r²SCAN, with a whole hole gives Tb2CF2 in P-3m1, no. 164 (element: C, hole: whole) a position of the first maximum in the first derivative of the full-core-hole C K-edge XAS spectrum of 283.9 eV, a position of the lowest-energy peak in the carbon K-edge X-ray absorption spectrum calculated with a full 1s core hole of 285.6 eV, a C K-edge XANES first-peak cross section (full core hole) of 2.163 Mb and a C K-edge XAS energy at maximum intensity, E_max (FCH) of 289.1 eV.